DFT-r2SCAN run on Cl at the fcc Ir Σ9 (221)[1-10] symmetric tilt GB, substituting on the most compressed Ir site, one solute atom per 0.89 nm² (remark: this method missed its lab check) finished: E_seg relative to a substitutional site in bulk Ir (negative if bound) = -0.30 eV